When hexagonal AlV4C2As in P-6m2, no. 187 is calculated with r²SCAN, the V 3d PDOS at EF (states/eV/V atom) is 0.86, the Al 3p PDOS at EF (states/eV/Al atom) is 0.12, the C 2p PDOS at EF (states/eV/C atom) is 0.064, the As 4s PDOS at EF (states/eV/As atom) is 0.057 and the As 4p PDOS at EF (states/eV/As atom) is 0.089.
We ran r²SCAN on orthorhombic ZnRu4Ta3 in Pmmm, no. 47 and found that its Ta 5d PDOS at EF (states/eV/Ta atom) is 0.41, its Ru 4d PDOS at EF (states/eV/Ru atom) is 0.36 and its Zn 3d PDOS at EF (states/eV/Zn atom) is 0.006.
We ran r²SCAN on tetragonal Pt3SmB in P4mm, no. 99 and found that its Sm 5d PDOS at EF (states/eV/Sm atom) is 0.18, its Pt 5d PDOS at EF (states/eV/Pt atom) is 0.059 and its B 2p PDOS at EF (states/eV/B atom) is 0.10.
When HfNbGa2 in Amm2 is calculated with r²SCAN, the Hf 5d PDOS at EF (states/eV/Hf atom) is 0.71, the Nb 4d PDOS at EF (states/eV/Nb atom) is 0.97, the Ga 4s PDOS at EF (states/eV/Ga atom) is 0.008 and the Ga 4p PDOS at EF (states/eV/Ga atom) is 0.10.
When tetragonal AgPt3Pd2 in P4/mmm, no. 123 is calculated with r²SCAN, the Pd 4d PDOS at EF (states/eV/Pd atom) is 1.24, the Pt 5d PDOS at EF (states/eV/Pt atom) is 1.23 and the Ag 4d PDOS at EF (states/eV/Ag atom) is 0.13.
When tetragonal Co8Y3LaP8 in P4/mmm, no. 123 is calculated with r²SCAN, the La 5d PDOS at EF (states/eV/La atom) is 0.42, the La 4f PDOS at EF (states/eV/La atom) is 0.11, the Y 4d PDOS at EF (states/eV/Y atom) is 0.31, the Co 3d PDOS at EF (states/eV/Co atom) is 0.46 and the P 3p PDOS at EF (states/eV/P atom) is 0.17.
When orthorhombic Pt2Pd2NiTi in Pmc2_1, no. 26 is calculated with r²SCAN, the Ti 3d PDOS at EF (states/eV/Ti atom) is 0.38, the Ni 3d PDOS at EF (states/eV/Ni atom) is 0.88, the Pd 4d PDOS at EF (states/eV/Pd atom) is 0.41 and the Pt 5d PDOS at EF (states/eV/Pt atom) is 0.37.
We ran r2SCAN+rVV10 on Ba4BiOTe in Cmcm and found that its Ba 5d PDOS at EF (states/eV/Ba atom) is 1.03, its Bi 6s PDOS at EF (states/eV/Bi atom) is 0.014, its Bi 6p PDOS at EF (states/eV/Bi atom) is 0.11, its O 2p PDOS at EF (states/eV/O atom) is 0.066, its Te 5s PDOS at EF (states/eV/Te atom) is 0.012 and its Te 5p PDOS at EF (states/eV/Te atom) is 0.053.
When AgAu in Pmmn is calculated with r²SCAN, the Ag 4d PDOS at EF (states/eV/Ag atom) is 0.041 and the Au 5d PDOS at EF (states/eV/Au atom) is 0.076.
When Mg4NiIrIn2 in P-6m2 is calculated with r²SCAN, the Ni 3d PDOS at EF (states/eV/Ni atom) is 0.60, the Ir 5d PDOS at EF (states/eV/Ir atom) is 0.54, the In 5s PDOS at EF (states/eV/In atom) is 0.066 and the In 5p PDOS at EF (states/eV/In atom) is 0.78.
When hexagonal Be2Ni3Y in P6/mmm, no. 191 is calculated with r²SCAN, the Y 4d PDOS at EF (states/eV/Y atom) is 0.48 and the Ni 3d PDOS at EF (states/eV/Ni atom) is 0.37.
When Eu2Sn3O8 in C2/m is calculated with r²SCAN, the Eu 5d PDOS at EF (states/eV/Eu atom) is 0.018, the Eu 4f PDOS at EF (states/eV/Eu atom) is 2.78, the Sn 5s PDOS at EF (states/eV/Sn atom) is 0.033, the Sn 5p PDOS at EF (states/eV/Sn atom) is 0.005 and the O 2p PDOS at EF (states/eV/O atom) is 0.014.
We ran r2SCAN+rVV10 on orthorhombic Sn2CuAgTe4 in Fmm2, no. 42 and found that its Ag 4d PDOS at EF (states/eV/Ag atom) is 0.033, its Cu 3d PDOS at EF (states/eV/Cu atom) is 0.13, its Sn 5s PDOS at EF (states/eV/Sn atom) is 0.11, its Sn 5p PDOS at EF (states/eV/Sn atom) is 0.14, its Te 5s PDOS at EF (states/eV/Te atom) is 0.015 and its Te 5p PDOS at EF (states/eV/Te atom) is 0.21.
We ran r²SCAN on monoclinic Ga3IrMg3 in C2/m, no. 12 and found that its Ir 5d PDOS at EF (states/eV/Ir atom) is 0.40, its Ga 4s PDOS at EF (states/eV/Ga atom) is 0.055 and its Ga 4p PDOS at EF (states/eV/Ga atom) is 0.46.
When trigonal AlIn2La3 in P-3m1, no. 164 is calculated with r²SCAN, the La 5d PDOS at EF (states/eV/La atom) is 0.44, the La 4f PDOS at EF (states/eV/La atom) is 0.050, the In 5s PDOS at EF (states/eV/In atom) is 0.033, the In 5p PDOS at EF (states/eV/In atom) is 0.15 and the Al 3p PDOS at EF (states/eV/Al atom) is 0.18.
We ran r²SCAN on tetragonal SnPt9Hf2 in P4/mmm, no. 123 and found that its Hf 5d PDOS at EF (states/eV/Hf atom) is 0.021, its Pt 5d PDOS at EF (states/eV/Pt atom) is 0.21, its Sn 5s PDOS at EF (states/eV/Sn atom) is 0.013 and its Sn 5p PDOS at EF (states/eV/Sn atom) is 0.17.
When tetragonal ZnRh3Mo2 in P4/mmm, no. 123 is calculated with r²SCAN, the Mo 4d PDOS at EF (states/eV/Mo atom) is 0.72, the Rh 4d PDOS at EF (states/eV/Rh atom) is 0.45 and the Zn 3d PDOS at EF (states/eV/Zn atom) is 0.014.
We ran r²SCAN on CaCu5-type Ir5Th and found that its Th 6d PDOS at EF (states/eV/Th atom) is 0.37, its Th 5f PDOS at EF (states/eV/Th atom) is 0.25 and its Ir 5d PDOS at EF (states/eV/Ir atom) is 0.96.
We ran r²SCAN on hexagonal In3RuLa3Ge2 in P-62m, no. 189 and found that its Ge 4p PDOS at EF (states/eV/Ge atom) is 0.090.
When trigonal AuAgPt in P3m1, no. 156 is calculated with r²SCAN, the Pt 5d PDOS at EF (states/eV/Pt atom) is 0.62, the Ag 4d PDOS at EF (states/eV/Ag atom) is 0.044 and the Au 5d PDOS at EF (states/eV/Au atom) is 0.078.
When rhombohedral AuAg2Mg4Ba in R-3m, no. 166 is calculated with r²SCAN, the Ba 5d PDOS at EF (states/eV/Ba atom) is 1.26, the Ag 4d PDOS at EF (states/eV/Ag atom) is 0.027 and the Au 5d PDOS at EF (states/eV/Au atom) is 0.043.
When tetragonal CuLa2Ca in P4mm, no. 99 is calculated with r²SCAN, the Ca 3d PDOS at EF (states/eV/Ca atom) is 0.58, the La 5d PDOS at EF (states/eV/La atom) is 1.23, the La 4f PDOS at EF (states/eV/La atom) is 0.12 and the Cu 3d PDOS at EF (states/eV/Cu atom) is 0.099.
When rhombohedral Sn3FeNa3S8 in R-3m, no. 166 is calculated with r²SCAN, the Fe 3d PDOS at EF (states/eV/Fe atom) is 0.98, the Sn 5s PDOS at EF (states/eV/Sn atom) is 0.24, the Sn 5p PDOS at EF (states/eV/Sn atom) is 0.015 and the S 3p PDOS at EF (states/eV/S atom) is 0.12.
We ran r²SCAN on tetragonal In2AgIrBa in P4/mmm, no. 123 and found that its Ba 5d PDOS at EF (states/eV/Ba atom) is 0.68, its Ir 5d PDOS at EF (states/eV/Ir atom) is 0.35, its Ag 4d PDOS at EF (states/eV/Ag atom) is 0.016, its In 5s PDOS at EF (states/eV/In atom) is 0.026 and its In 5p PDOS at EF (states/eV/In atom) is 0.25.